First-principles data

tetragonal BaTiO₃, Ni_Ba center by r²SCAN with HSE06 band edges (remark: the perfect host is probably unstable at 0 K; a further charge may be stable; this method missed its lab check) => highest thermodynamically stable charge state 2 e, lowest stable defect charge state -1 e
gas-phase reaction MoH2Cp2 + B(OH)(OSiH3)2 → MoH(OB(OSiH3)2)Cp2 + H2, second reactant: a molecular model of boron's hydroxyl; surface modeled: silica by transition-state theory with Eckart tunneling on PW6B95-D3(BJ)//ωB97X-D3(BJ) (remark: not checked against measurements) => log10 k at 100 °C (high-pressure limit, k in cm³ molecule⁻¹ s⁻¹) -38.1, log10 k at 200 °C (high-pressure limit, k in cm³ molecule⁻¹ s⁻¹) -33.2, log10 k at 300 °C (high-pressure limit, k in cm³ molecule⁻¹ s⁻¹) -30.0, log10 k at 400 °C (high-pressure limit, k in cm³ molecule⁻¹ s⁻¹) -27.8
the reaction CoCp(CO)* → Co(CO)* + (Cp)* on Co/Si-terminated CoSi(100) by optB88-vdW//rev-vdW-DF2 (remark: this method puts whole depositions too far uphill) => ΔE of reaction with adsorbates at infinite separation 0.84 eV
Ga₂O₃ in the amorphous phase, O atom (bonded to 3 Ga; 3.72 Å from the defect) at interstitial H (charge -1; as H on metal; nearest metals Ga at 1.5 Å, Ga at 2.9 Å, Ga at 2.9 Å, Ga at 3.0 Å and Ga at 3.0 Å) by LAK on r²SCAN geometries (remark: such values missed their lab check; a learned potential made the glass; usually not the lowest form at this charge; includes a lasting rearrangement of the glass) => ¹⁷O QCC (C_Q) 4.40 MHz